First-principles data

With TASK on r2SCAN geometries, we obtain for InGaZnO₄ in the R3m structure with 11.1% V occupancy of the In positions (dopant density 1.4×10²¹ cm⁻³) (layered Ga/Zn ordering, periodically repeated neutral impurities of C_s symmetry, r2SCAN lattice of the pure host crystal, spin-orbit coupling not included) (remark: not checked against measurements; another form is close in energy, and other methods may prefer it; the relaxation didn't fully converge) a calculated centre of the lowest majority-spin V d defect level in the gap relative to the valence-band edge of 1.64 eV, a calculated bottom of the lowest majority-spin V d level in the gap (above the valence band edge) of 1.59 eV, a calculated upper edge of the lowest majority-spin V d gap state, relative to the VBM of 1.70 eV, an occupancy of the lowest-lying majority-spin V d gap state of 100 % and a share on V of the lowest majority-spin V d level in the gap of 87 %.